formula, symmetry, case, theory, remark, "trace of the relaxation volume tensor for q = +1, EF at the VBM [Å^3]", "trace of the relaxation volume tensor for q = +1, EF at the CBM [Å^3]"
θ-Al2O3, "C2/m, monoclinic", "defect pair of a substitutional fluorine impurity at the oxygen site and a substitutional nitrogen impurity at the oxygen site (F_O–N_O), in its lowest form at each charge", DD-r2SCAN, not checked against measurements, 4.0, 11.2